formula, symmetry, case, functional, result
KCdCl2Br, P4/mmm, -, SCAN+rVV10, conduction-band effective mass 0.24 m_0
SrRhGa, P4/nmm, -, PBEsol, mean atomic volume 23.2 A^3/atom
Hf5Zn, P-62m, -, rVV10, "near-Fermi-level density of states (DOS, window half-width ≈ 0.2 eV) 0.799 states/eV per atom"
In5As2Sb3, R3m, -, PBEsol, lowest ω_opt(Γ) (< 0 if imaginary) 25.38 1/cm; lattice thermal conductivity (κxx + κyy + κzz)/3 at room temperature 8.534 W/mK; lattice thermal conductivity perpendicular to the c axis at room temperature 9.060 W/mK; orientation-averaged phonon thermal conductivity at room temperature for isotopically pure material 8.562 W/mK
MnGa, Pm-3m, -, optB88-vdW+SOC, "near-Fermi-level density of states (DOS, window half-width ≈ 0.2 eV) 1.055 states/eV per atom; largest atomic spin magnetic moment 2.797 μB; largest orbital moment magnitude on any atom 0.038 μB"
Na2AuCoO4, Cm, -0.75% biaxial strain in the (100) plane, r2SCAN+rVV10, largest atomic spin magnetic moment 1.616 μB; energy difference ΔE with respect to the unstrained lattice 0.545 meV/atom; avg. in-plane stress (+ = tension) -0.893 GPa
K2RbBiF6, R3, -, vdW-DF-cx, conduction-band effective mass 1.60 m_0
ZrRh2Li, P4/mmm, +2.4% shear strain between [110] and [001], MACE-MPA-0 (machine-learned potential), energy difference ΔE with respect to the unstrained lattice 1.935 meV/atom; shearing stress (τ) 1.676 GPa
ZnCoB, P4/nmm, -, MS-PBEl, "near-Fermi-level density of states (DOS, window half-width ≈ 0.2 eV) 0.218 states/eV per atom"
Mg2STe, P3m1, -, r²SCAN, lowest ω_opt(Γ) (< 0 if imaginary) 26.56 1/cm
ScHBrI, P63mc, -, r2SCAN+D3(BJ), directionally averaged hole effective mass (harmonic mean) 0.831 m_0
Hg4MgS5, R-3m, -, r²SCAN, lowest ω_opt(Γ) (< 0 if imaginary) -160.8 1/cm
PdNi2InSb, P3m1, at 2.5 GPa, MACE-MPA-0 (machine-learned potential), lowest ω_opt(Γ) (< 0 if imaginary) 73.90 1/cm
TiRuRhAl, Imm2, -, BEEF-vdW, "near-Fermi-level density of states (DOS, window half-width ≈ 0.4 eV) 0.174 states/eV per atom"
Zn3GaAlSe6, R3m, -, HISS, conduction-band effective mass 0.17 m_0
MgRh2Ga, Fm-3m, -, LDA, "near-Fermi-level density of states (DOS, window half-width ≈ 0.2 eV) 0.296 states/eV per atom; Fermi-surface average of vF 7.638 10⁵ m/s"